First-principles data

CrB-type YSi (space group Cmcm) (under uniaxial strain of -0.8% in the [100] direction) was studied in HSE06, where its minimum optical phonon frequency ω<sub>min</sub> at the Γ point (imaginary modes negative) equals 156.6 1/cm.

Within MACE-MPA-0 (machine-learned potential), Rb<sub>2</sub>MgCl<sub>2</sub>Br<sub>2</sub> (space group I4/mmm) is found to have a minimum optical phonon frequency ω<sub>min</sub> at the Γ point (imaginary modes negative) of 44.95 1/cm.

Within PBEsol, Rb<sub>2</sub>AuBr (space group R-3m) (at the lattice parameters of Rb<sub>2</sub>AuCl) is found to have a minimum optical phonon frequency ω<sub>min</sub> at the Γ point (imaginary modes negative) of 54.04 1/cm, an average ε<sub>∞</sub> of 3.347, a directionally averaged long-wavelength refractive index of 1.829 and a double refraction (n<sub>e</sub> − n<sub>o</sub>) of -0.040.

Cu<sub>3</sub>VSe<sub>3</sub>Te (space group R3m) was studied in PET-OMAD-S+D3(BJ) (machine-learned potential), where its minimum optical phonon frequency ω<sub>min</sub> at the Γ point (imaginary modes negative) equals 62.54 1/cm, its lattice thermal conductivity (κ<sub>xx</sub> + κ<sub>yy</sub> + κ<sub>zz</sub>)/3 at 300 K equals 5.834 W/m·K, its phonon thermal conductivity perpendicular to the c-axis at 300 K equals 5.719 W/m·K, its lattice contribution to the c-axis thermal conductivity at 300 K equals 6.063 W/m·K and its κ<sub>l</sub>,avg (300 K, no isotope scattering) equals 5.936 W/m·K.

ordered Mg<sub>0.5</sub>Zn<sub>0.5</sub>Zr (space group P4mm) was studied in PBEsol, where its minimum optical phonon frequency ω<sub>min</sub> at the Γ point (imaginary modes negative) equals 100.6 1/cm, its ρ<sub>ab</sub> (phonon-limited, 300 K) equals 35.33 micro-ohm cm, its phonon resistivity ρ<sub>ph</sub> parallel to c at T = 300 K equals 81.64 micro-ohm cm, its EPC constant λ equals 0.617 and its mean free path l<sub>e</sub> of conduction electrons at 300 K equals 3.662 nm.

La<sub>2</sub>YGe (space group P4/mmm) was studied in PET-OMAD-S (machine-learned potential), where its minimum optical phonon frequency ω<sub>min</sub> at the Γ point (imaginary modes negative) equals 60.55 1/cm.

Within r2SCAN, TiSi<sub>3</sub>C<sub>4</sub> (space group P3m1) (at 7.5 gigapascals) is found to have a minimum optical phonon frequency ω<sub>min</sub> at the Γ point (imaginary modes negative) of 113.2 1/cm, a lattice thermal conductivity (κ<sub>xx</sub> + κ<sub>yy</sub> + κ<sub>zz</sub>)/3 at 300 K of 151.1 W/m·K, a phonon thermal conductivity perpendicular to the c-axis at 300 K of 197.5 W/m·K, a lattice contribution to the c-axis thermal conductivity at 300 K of 58.29 W/m·K and a κ<sub>l</sub>,avg (300 K, no isotope scattering) of 173.6 W/m·K.

Li<sub>2</sub>BiSbSe<sub>4</sub> (space group P2/m) was studied in PBEsol, where its minimum optical phonon frequency ω<sub>min</sub> at the Γ point (imaginary modes negative) equals 47.68 1/cm.

Within LDA, GaAl<sub>2</sub>P<sub>3</sub> (space group Immm) is found to have a minimum optical phonon frequency ω<sub>min</sub> at the Γ point (imaginary modes negative) of 100.8 1/cm.

Within HSE06, Sc<sub>3</sub>Y<sub>2</sub>Al<sub>2</sub>N<sub>7</sub> (space group R-3m) is found to have a minimum optical phonon frequency ω<sub>min</sub> at the Γ point (imaginary modes negative) of 76.65 1/cm.

Within HSE06, Sr5Se4Te (space group Immm) is found to have a minimum optical phonon frequency ω<sub>min</sub> at the Γ point (imaginary modes negative) of 57.09 1/cm.

Zr2Au4ZnAl (space group P-3m1) was studied in PBEsol, where its minimum optical phonon frequency ω<sub>min</sub> at the Γ point (imaginary modes negative) equals 57.58 1/cm.

Within SevenNet-l3i5 (machine-learned potential), Ni<sub>4</sub>AuSn<sub>3</sub> (space group P4/mmm) is found to have a minimum optical phonon frequency ω<sub>min</sub> at the Γ point (imaginary modes negative) of -50.39 1/cm.

CoNiTe<sub>2</sub>O<sub>2</sub> (space group P4mm) (-1.2% equibiaxial strain in (001)) was studied in PBEsol, where its minimum optical phonon frequency ω<sub>min</sub> at the Γ point (imaginary modes negative) equals 44.00 1/cm.

TiO<sub>2</sub> (space group Pmmn) was studied in r2SCAN, where its minimum optical phonon frequency ω<sub>min</sub> at the Γ point (imaginary modes negative) equals 97.32 1/cm, its average ε<sub>∞</sub> equals 5.256 and its directionally averaged long-wavelength refractive index equals 2.292. Experimentally, TiO2 (phase not stated) has a refractive index of 2.58. Experimentally, TiO2 (rutile, P42/mnm) has an electronic permittivity of 7.37 (weighted mean over directions).

FeCo<sub>4</sub>Al<sub>3</sub> (space group P4/mmm) (at the lattice parameters of FeCo<sub>4</sub>Ga<sub>3</sub>) was studied in MACE-MPA-0 (machine-learned potential), where its minimum optical phonon frequency ω<sub>min</sub> at the Γ point (imaginary modes negative) equals 114.1 1/cm.